Computed values

With r²SCAN+rVV10, we obtain for a C atom (in C5H16NSi, which has no bond to the surface; bonded to 3 H and Si; C-Si 1.86 Å) of reacted SiMe3(NMe2) (turned into C5H16NSi (with H from the slab, with no bond to the surface)) on α-quartz SiO₂(10-10) with 7.6 vicinal silanols per nm² (surface coverage 0.76 nm⁻²) (remark: other products may be lower) a bond length d(C-H) of 1.09 angstrom and a perpendicular height above the outermost heavy atom of the adsorbate-free substrate of 4.7 angstrom.